dissociation of adsorbed C<sub>2</sub>H<sub>6</sub> into 2 adsorbed CH<sub>3</sub> on Cu(111) | rev-vdW-DF2 | breaking C–C bond length in the transition state 2.20 Å | ν<sub>imag</sub> of the transition state (magnitude, slab frozen) 473 cm-1 | net atomic Bader charges summed over the adsorbate in the transition state -0.10 e | ZPE correction to the forward barrier -0.12 eV
CO on unpassivated NiSi(010) in Pnma notation (short axis = b), associative (non-dissociative) adsorption at 0.89 nm⁻² | vdW-DF2 (remark: the thin slab distorts; the surface is metastable, as it has a lower form) | shortest C(adsorbate)-Ni(surface) bond length 1.85 Å
Cs<sub>7</sub>O in P-6m2, no. 187, geometry optimized at the r²SCAN level | r²SCAN + Boltzmann transport with a constant mean free path (remark: not checked against measurements) | orbital MR (B ⊥ I, Bλ = 100 T nm, three-axis average) 14 % | orbital MR (B ⊥ I, Bλ = 1000 T nm, three-axis average) 200 % | longitudinal orbital MR (three-axis average, field × mean free path = 100 T nm) 6.8 % | longitudinal orbital MR (three-axis average, field × mean free path = 1000 T nm) 56 %
gas-phase dissociative ionization e⁻ + FeCpCl(CO) → FeCp(CO)⁺ + Cl + 2 e⁻ | B2GP-PLYP-D3(BJ)//ωB97X-D3(BJ) (remark: not checked against measurements; a ground state's spin is unsure) | E<sub>th</sub> (thermochemical, 0 K) 10.39 eV
the aqueous oxidation of the Si-Si bond of Si(OH)F-Si on an edge of a ten-atom cage cut from silicon and capped with H, as on a (100) face (a cluster model of silicon) by HO2⁻, 3 further explicit waters, etchant at 1 mol/L, multistep oxidation | ωB97M-V/C-PCM//B3LYP-D4 (remark: this method missed its lab check) | Gibbs free energy of association of the separated reactants into the reactant complex at 25 °C -27.9 kJ/mol | free energy ΔG of the reaction intermediate referenced to infinitely separated reactants (adduct, 25 °C) -40.5 kJ/mol | Gibbs energy at 25 °C of the second activated complex (formation of Si–O, scission of Si–Si and O–O, transfer of hydrogen) taking the separated reactants as zero -15.3 kJ/mol | Gibbs energy ΔG of the post-reactive complex relative to the reactants at infinite separation (25 °C) -542.7 kJ/mol
InGaZnO4 in P2/m, Zn on In's site, Ga and Zn ordered in rows, charge +1, spin 1, on the In site with 6 O at a mean 2.19 Å, about Cs symmetry, nucleus: In with 6 O at 2.14 to 2.22 Å, 2.19 Å from the atom with the most spin, mean of 2 alike | r²SCAN on HSE06 geometries | ¹¹⁵In nuclear quadrupole coupling constant 181 MHz | N↑ − N↓ in the atom's Voronoi cell -0.005 electrons
hydroxylated α-cristobalite SiO<sub>2</sub>(101) (4.9 OH/nm², single silanols), etch step (*O)Si(CH3)3 + HCl(g) → *OH + SiCl(CH3)3(g) (HCl breaking the last Si-O back bond), periodic slab with a lateral area of 1.63 nm² | RPBE//r²SCAN+rVV10 (remark: r2SCAN+rVV10 missed its lab check on barriers) | barrier height ΔE‡ above the adsorbed pre-reaction complex 1.05 eV | transition-state energy relative to the separated reactants 1.35 eV | energy barrier for the back reaction from the adsorbed product complex 1.41 eV | effective activation energy E<sub>a</sub>,eff (largest rise from any state to any subsequent state, desorption included) 1.35 eV
W in Im-3m, no. 229, [100] tensile test at a constant confining pressure of 8 GPa, other stresses relaxed, stress and strain measured from the hydrostatically compressed state | r²SCAN | minimum eigenvalue of the acoustic tensor at 12.5% tensile strain 34.8 GPa
gaseous Mg(SH), name: (sulfanyl)magnesium | binary-encounter-Bethe (BEB) theory on Hartree-Fock orbitals with an ωB97M-V threshold (remark: not checked against measurements) | maximum total electron-impact ionization cross section 8.17 Å² | electron energy at the peak of the ionisation cross section 48 eV
dissociative ionization channel e⁻ + InH<sub>3</sub>(AsH<sub>3</sub>)(g) → InH<sub>3</sub>⁺(g, loosely bound fragments) + AsH<sub>3</sub>(g) + 2 e⁻ | ωB97M-V//ωB97X-D3(BJ) (remark: not checked against measurements) | E<sub>th</sub> (thermochemical, 0 K) 9.94 eV
the gas-phase dissociative electron attachment e⁻ + Zr(tBu)Cl3 → ZrCl3⁻ + tBu | r²SCAN-D4//ωB97X-D3(BJ) (remark: not checked against measurements; a ground state's spin is unsure) | E<sub>th</sub> (thermochemical, 0 K) 1.14 eV
reaction between neutral NH<sub>2</sub>OH and the [Ag(H<sub>2</sub>O)<sub>5</sub>]⁺ cation in water that yields [Ag(NH<sub>2</sub>OH)(H<sub>2</sub>O)<sub>3</sub>]⁺ and releases 2 H<sub>2</sub>O, ligand, in any protonation state: hydroxylamine | LC-ωPBE-D3(BJ)/SMD//B3LYP-D4 with no outer waters (remark: the same calculation in ωB97M-V/SMD missed its lab check; the method's mean absolute error on like measurements is 8.8 log units; a structure keeps a stray imaginary mode) | base-10 logarithm of the binding constant K at 25 °C 6.0
CdHf in P4/nmm, no. 129, geometry optimized at the r²SCAN level | r²SCAN + SOC + Boltzmann transport with a constant mean free path (remark: the same calculation in r2SCAN missed its lab check) | 1/(e·abs(mean R<sub>H</sub>)) at 295 K 1.88 ×10²² cm⁻³ | Hall mobility at 295 K normalized to a 1 nm mean free path 2.12 cm²/Vs
gaseous AlH(NMe2)2⁻, doublet, anion of: bis(dimethylamido)hydridoaluminium | ωB97X-D3(BJ) (remark: the ion is at best metastable) | center-to-ligand Al-H separation 1.642 Å | center-to-ligand Al-N separation 1.854 Å | smallest H–Al–N bond angle 106 degrees | maximum bond angle θ(H-Al-N) 116 degrees | N-Al-N bond angle 106 degrees
a free-standing (001) film of 6 cation layers cut from tetragonal (P42/nmc) HfO2, indexed on a 3.6 × 3.6 × 5.2 Å cell, with 1 HF taken up on each face per 25 Å² cell | HSE06 on r²SCAN+rVV10 geometries (remark: not checked against measurements; the film left that phase as it relaxed, and what it became depends on the search; sensitive to the arrangement of H; the k-mesh can miss a band edge) | ionization energy of the surface with the higher vacuum level 8.69 eV | ionisation energy on the lower-vacuum-level side 8.46 eV | electron affinity of the surface with the higher vacuum level 2.87 eV | electron affinity E<sub>ea</sub> of the termination with the lower vacuum energy 2.64 eV | calculated band gap E<sub>g</sub> (counting any surface states) 5.82 eV
benzene adsorbed on TiN(111), with a full layer of O in the places of the next N, associative (non-dissociative) adsorption at 1.08 nm⁻² | r²SCAN+rVV10 (remark: an idealized termination) | shortest nonbonded distance from C of the adsorbed species to Ti of the substrate surface 3.77 Å